First-principles data

crystal, symmetry, system, theory, remark, result
"near-interface Ga dangling bond backed by three N, Al2O3 on Al0.25Ga0.75N(0001)", -, "in Al0.25Ga0.75N, 0.8 Å from interface 1 (Al2O3 on Ga-face Al0.25Ga0.75N(0001)), EF at the Al0.25Ga0.75N VBM, referenced to molecular H2", r²SCAN, one site in one model; not checked against measurements, "defect formation energy from the H-passivated site, charge state +1 -1.38 eV; defect formation energy from the H-passivated site, charge state 0 0.93 eV; defect formation energy from the H-passivated site, charge state -1 3.74 eV"
gas-phase reaction CoO → Co + O, -, -, ωB97M(2)//PBE0-D3(BJ), not checked against measurements, molar enthalpy of reaction at 298 K 416.4 kJ mol⁻¹
one potassium atom on an unsupported 1H-phase WS2 monolayer with one sulfur vacancy on the upper side, -, -, HSE06+rVV10 on r²SCAN+rVV10 geometries, not checked against measurements, "activation energy for passing through the sheet from above, starting from the landing site 11.08 eV; penetration barrier from below, relative to the landing site 10.68 eV"
outward diffusion of H at the Si-terminated CoSi2(111) surface, -, "the most weakly bound atom of an adsorbed layer of 10.1 H atoms/nm² (5 per cell), with the others left on the surface, from its most stable site 2.58 to 5.16 Å deep to that up to 2.58 Å deep, no tunneling", r²SCAN+rVV10 + harmonic transition-state theory on rescaled rev-vdW-DF2 geometries and vibrations, not checked against measurements; the thin clean slab is slightly more stable with its upper planes slid, decimal logarithm of the rate constant k in reciprocal seconds at 200 °C 10.2; decimal logarithm of the rate constant k in reciprocal seconds at 300 °C 10.7; decimal logarithm of the rate constant k in reciprocal seconds at 400 °C 11.1
Cu(100) with adsorbed NH2 and no other surface species or termination layer, -, molecularly adsorbed at 0.99 per nm², RPBE, the same calculation in r2SCAN+rVV10 missed its lab check, ΔE_ads (negative means binding) -2.29 eV
unsupported 6-cation-layer (001) slab cleaved from ferroelectric o-HfO2 (Pca21), -, "polar c axis, +3% in-plane biaxial strain, 1 OH⁻ on the P+ face and 1 H⁺ on the P− face per 28 Å²", r²SCAN+rVV10, not checked against measurements, percent change in the distance between cation planes 1 and 2 with respect to the bulk (counting from the positively polarized surface) -5.7 %; percent change in the distance between cation planes 2 and 3 with respect to the bulk (counting from the positively polarized surface) -1.5 %; percent change in the distance between cation planes 3 and 4 with respect to the bulk (counting from the positively polarized surface) -1.3 %; percent change in the distance between cation planes 4 and 5 with respect to the bulk (counting from the positively polarized surface) 1.2 %; percent change in the distance between cation planes 5 and 6 with respect to the bulk (counting from the positively polarized surface) -2.4 %
Si(111) with one H bonded to every outermost Si atom, -, "etch step (*Si)SiCl3 + HCl(g) → *SiH + SiCl4(g) (HCl breaking the last Si-Si back bond; once the site has reacted with 2 HCl), surface area of 1.15 nm² per cell", r²SCAN+rVV10, not checked against measurements; other bonds change too, "reaction energy before product desorption, relative to the separated reactants -0.85 eV"
an isolated pair of neutral C and Sb atoms, -, "lowest electronic state found, relative to the separate atoms", scalar-relativistic r²SCAN, not checked against measurements, E_int at R = 1.8 Å -3.392 eV
NiAl, Pm-3m, "Cr on Ni's site at the antiphase boundary on (112), with a shift of 1/2[11-1]", r²SCAN, -, "Bader charge on Cr at the site closest to the fault plane -0.01 e; nearest-neighbor distance of Cr on the site nearest the fault plane 2.53 Å; net atomic charge of Cr from Bader analysis, far from the fault -0.33 e; dNN(Cr) far from the fault 2.554 Å; ΔV_rel at a site remote from the fault plane 5.4 Å³"
Si3Ge (P-4m2) doped with antimony to 7.5×10²⁰ cm⁻³ (6.25% of the germanium sites), -, "chemically ordered alloy, periodic neutral impurities, r2SCAN lattice of the undoped host, spin-orbit coupling neglected", r²SCAN, not checked against measurements, "M_rms·V_cell for dopant scattering of electrons (q = 0.57 Å⁻¹, states 0.21 eV from Ec) 3 eV Å³"
[CrF5(H2O)]2- in aqueous media, -, "geometry: octahedral, multiplicity: 4", ωB97M-V/SMD//B3LYP-D4 with no outer waters, -, IAO charge on Cr 1.63 e; average IAO charge per F ligand -0.75 e; net charge on the water ligand from IAO population analysis 0.12 e; highest IAO charge on any H atom 0.427 e; unpaired spin population on the Cr atom 2.83
(111) surface of iridium with 25% of its fcc hollows occupied by oxygen in a 2×2 superstructure, -, "surface Ir atom (bonded to 9 Ir, and to Cl of the adsorbate; 1.2 Å below the adsorbate-free surface's top heavy atom; one of 2 alike) beside reacted SiHCl3 (split into Cl2Si (on Ir and O), H (on O) and Cl (on Ir)), surface concentration Γ = 0.98 nm⁻²", r²SCAN on r²SCAN+rVV10 geometries, other products may be lower, "Bader atomic charge q(Ir) in the electronic ground state 0.11 e; final-state partial charge on Ir from Bader analysis, including the charge of the core hole -0.06 e; full span of initial-state Ir 4f7/2 XPS shifts within the set of like atoms (highest − lowest) 0.18 eV"
Ni substituting for one Si atom at a depth of 5.4 Å in Sc-terminated ScSi(010), -, axes c < a < b, BEEF-vdW on rescaled rev-vdW-DF2 geometries, "the same calculation in rev-vdW-DF2 missed its lab check on pure metals; run without spin, though it may be magnetic", formation energy of substitutional Ni with respect to elemental solid Si and ferromagnetic bulk Ni 0.85 eV
wurtzite GaN with B on 25% of the cation sites, -, "stress-free, one quasi-random Ga36B12N48 cell, single domain", GGA-PBEsol, not checked against measurements, "piezoelectric constant e33 0.07 C/m2; piezoelectric constant e31 -0.43 C/m2; piezoelectric constant e15 -0.21 C/m2; clamped-film piezoelectric coefficient e31,f -0.45 C/m2"
silylation channel of the gas-phase WOCl4 + Si2H6 reaction leading to WO(SiH3)Cl3 + SiH3Cl, -, -, ωB97M-V on a saddle from the learned potential OrbMol-v2, not checked against measurements; DFT didn't confirm this saddle, electronic energy change from the separated reactants to the transition structure on the singlet potential energy surface 126.4 kJ mol⁻¹
GaN, P63mc, "ordered alloy with Al on 1 of 4 Ga sites, wurtzite structure, neutral Ga3AlN4 cell of symmetry P3m1, Al fills whole (0001) planes, in tension along [0001], other stresses relaxed", HSE06 on r²SCAN geometries, on a coarse k-mesh that may miss the band edges, HOMO–LUMO gap at the maximum r2SCAN stress (zero if the dopant introduces carriers) 2.00 eV